dehydrated surface of amorphous SiO₂ bearing strained, exposed Si centers and 1.4 free OH groups per square nanometer, reaction O-H* + HfCl4 → O-HfCl3* + HCl at a full inhibitor layer of butanethiol (bound by BuSH → C4H9S* + H*; 0.7 per nm²), surface cell area 1.45 nm² / HSE06-D3(BJ)//r²SCAN+rVV10 (remark: not checked against measurements; one patch of a glass that a learned potential made; the slab has a lower form) / transition-state energy (relative to the separated reactants): -0.37 eV / activation barrier (from the adsorbed state): 0.75 eV / shift of the transition-state energy by the inhibitor (inhibited less uninhibited surface, each at its best site): 0.05 eV / reaction energy (from the separated reactants to the adsorbed products): -0.51 eV / reaction energy (from the separated reactants to the separated products): -0.29 eV
bare Ru(0001) surface, reaction [C2H5O]* + HfCl4 → Cl* + [C2H5O]HfCl3* at a full inhibitor layer of ethanol (bound by EtOH → C2H5O* + ½ H2; 5.7 per nm²), less one molecule per cell,, surface cell area 1.57 nm² / r²SCAN+rVV10 (remark: not checked against measurements; an unconfirmed saddle) / transition-state energy (relative to the separated reactants): -3.08 eV
beta-Si₃N₄ (0001) with 6.0 OH and 6.0 NH groups per nm², reaction O-[C3H9Si]* + MoO2Cl2 → O-MoOCl2(O[C3H9Si])* at a full inhibitor layer of (dimethylamino)trimethylsilane (bound by SiMe3(NMe2) + H* → SiC3H9* + C2H7N; 2.0 per nm²), surface cell area 1.50 nm² / optB88-vdW//r²SCAN+rVV10 (remark: not checked against measurements; the slab has a lower form) / transition-state energy (relative to the separated reactants): 1.73 eV / activation barrier (from the adsorbed state): 2.20 eV / reaction energy (from the separated reactants to the adsorbed products): -0.35 eV
a-HfO₂ with an OH site density of 6.7 sites/nm², reaction Hf(NMe2)4 → HfC8H24N4(H)* (in which the surface's O-H bond parts, with what it took from the surface in brackets; Hf(NMe2)4 = tetrakis(dimethylamido)hafnium) at a full inhibitor layer of pivalic acid (bound by tBuCOOH + OH* → C5H9O2* + H2O; 3.3 per nm²), surface cell area 1.19 nm² / HSE06-D3(BJ)//r²SCAN+rVV10 (remark: not checked against measurements; an unconfirmed saddle; one patch of a glass that a learned potential made) / transition-state energy (relative to the separated reactants): 1.24 eV / activation barrier (from the adsorbed state): 1.90 eV / shift of the transition-state energy by the inhibitor (inhibited less uninhibited surface, each at its best site): 3.72 eV
bare W(110), reaction [CH3S]* + MoCl5 → Cl* + [CH3S]MoCl4 at a full inhibitor layer of methanethiol (bound by MeSH → CH3S* + ½ H2; 8.1 per nm²), less one molecule per cell,, 1.48 nm² cell / r²SCAN+rVV10 (remark: not checked against measurements; from a constrained structure, not a true saddle; the products lie above the transition state; the reference layer relaxed to a lower form) / transition-state energy (relative to the separated reactants): -1.23 eV
a-Al₂O₃ with an OH site density of 7.2 sites/nm², reaction Mo(CO)6 → Mo(CO)5* + CO at a full inhibitor layer of bis(dimethylamino)dimethylsilane (bound by SiMe2(NMe2)2 + H* → SiC4H12N* + C2H7N; 1.8 per nm²), surface cell area 1.11 nm² / r²SCAN+rVV10 (remark: not checked against measurements; one patch of a glass that a learned potential made; the slab has a lower form) / transition-state energy (relative to the separated reactants): 0.99 eV / activation barrier (from the adsorbed state): 1.53 eV / reaction energy (from the separated reactants to the adsorbed products): 0.37 eV / reaction energy (from the separated reactants to the separated products): 0.61 eV